r2SCAN with HSE06 band edges gives a Ca self-interstitial in brownmillerite-type Al2Ca2O5 (under the most favorable growth conditions for the defect) (remark: further charges may be stable) a formation energy with Fermi level in mid gap of 2.55 eV.